| compound | symmetry | functional | volume per atom [Å^3/atom] |
|---|---|---|---|
| MnSe<sub>8</sub>Ti<sub>4</sub> | R-3m, rhombohedral | DFT (PBEsol) | 20.4 |